Computed values

MoP (P-6m2), (11-20) surface, 9.7 Å film; PBE; γ_surf 2.37 J/m^2
hafnium tantalum carbide HfTaC₂ (R3̄m), (112̄0) face, 9.7 Å film; PBE; γ_surf 3.46 J/m^2
TiHfCSi(100) surface (Pmn2₁), 4.6 Å film; r2SCAN (remark: doubtful: it includes the strain energy of another functional's geometry); γ_surf 2.15 J/m^2
Fe-Mn compound Fe₂Mn (I4/mmm), (001) face, 21.1 Å film; PBEsol (remark: doubtful); γ_surf 3.19 J/m^2